Simulation summary

Task: estimate the r²SCAN result for the (001) surface of yttrium dodecaboride in Fm3̄m (3.7 Å thin film).
Answer: density of states within about 0.2 eV of the Fermi energy 0.332 states/eV per atom

Task: estimate the PET-MAD-S 1.6 (machine-learned potential) result for Mg₃Cd₄Hg₂Zn₃S₁₂ in P31m.
Answer: atomic volume 23.3 Å³/atom

Task: estimate the PET-OMat-S (machine-learned potential) result for WAl2 in Cmmm (remark: doubtful: it relaxed to a cell whose proportions differ from the given one's by over 8%).
Answer: atomic volume 15.3 Å³/atom

Q: What does GGA-PBEsol give for Be₄La₂YScO₁₀ in P1 (remark: doubtful)?
A: The hole effective mass (harmonic mean over directions) is 1.363 m_0.

Task: estimate the r²SCAN result for a neutral silicon antisite on the gold site (SiAu) in SrAuSi₃ in I4mm (25-atom cell, chemical potentials of the pure elements) (remark: doubtful).
Answer: E_form 1.64 eV

Q: What does DFT-LDA give for the (110) surface of Ni2GeSi in Pmm2 (4.5 Å film)?
A: The work function φ is 4.88 eV.

Q: What does WC give for the (111) surface of fcc cobalt (18.0 Å thin film) (remark: doubtful: it includes the strain energy of another functional's geometry)?
A: The γ_surf is 2.40 J m-2.
Experiment gives Co (Fm-3m) a mean surface energy of 2.282 J/m² (high temperature, near melting point).

Task: estimate the HSE result for Pb₃ZrSn₂O₉ in Amm2.
Answer: calculated bandgap energy 3.83 eV

Q: What does PBE+D3(BJ) give for a freestanding sheet of Ge₂WCrTe₆ in R3 (N = 2 layers)?
A: The highest spin magnetic moment among all atomic sites is 2.833 Bohr magnetons.

Task: estimate the GGA-PBEsol result for a neutral Zn vacancy in ZnIn2Se4 in I-4 (under -1% of biaxial strain in the (001) plane, 35-atom cell, from the pure elements).
Answer: E_form 3.20 eV

Q: What does optB88-vdW give for the (100) surface of NdRh₂Si₂ in I4/mmm (8.1 Å thin film) (remark: doubtful: it includes the strain energy of another functional's geometry)?
A: The γ_surf is 1.97 J m-2.

Q: What does vdW-DF-cx give for the (001) surface of AuCd-type MoIr (19.2 Å thin film)?
A: The density of states within about 0.2 eV of the Fermi energy is 0.801 states/eV per atom.